compound & symmetry & method & formation energy [eV/atom] \\
\hline
monoclinic BaGa$_2$As$_2$ & No. 10 & r2SCAN & -0.79 \\
GaCrO3 & C2/m & r2SCAN & -2.25 \\